Calculated properties

Within DFT (LDA), AgCd2AlTe4 (I-42m) (at 1.5 GPa) (remark: without LO-TO splitting) is found to have a top zone-centre optical mode of 314 cm⁻¹. Within DFT (PBEsol), Y2Sc3In2N7 (R3m) (-4.5% biaxial strain in the (0001) plane, other dimensions held) (remark: without LO-TO splitting) is found to have a top zone-centre optical mode of 672 cm⁻¹. Pt₃Mo (Pmmn, No. 59) (-0.8% biaxial strain parallel to (100)) was studied in DFT (r2SCAN) (remark: without LO-TO splitting), where its top zone-centre optical mode equals 197 cm⁻¹. Within DFT (LDA), SrCaO2 (P4/mmm) (on the lattice of CaCdO2) (remark: without LO-TO splitting) is found to have a top zone-centre optical mode of 486 cm⁻¹. Fe2InB2 (Cmmm) was studied in DFT (PBEsol) (remark: not the ground state; without LO-TO splitting), where its top zone-centre optical mode equals 906 cm⁻¹. Within optPBE-vdW, Al₄CuNi₃ (P4/mmm, No. 123) (remark: without LO-TO splitting) is found to have a top zone-centre optical mode of 347 cm⁻¹. Within DFT (PBEsol), CrB (Cmcm, No. 63) (sheared by +3.6% between the [100] and [010] axes) (remark: without LO-TO splitting) is found to have a top zone-centre optical mode of 836 cm⁻¹. Within DFT (PBEsol), MgTaCo2 (P4/mmm) (+1.6% biaxial strain in the (001) plane, other dimensions held) (remark: without LO-TO splitting) is found to have a top zone-centre optical mode of 301 cm⁻¹.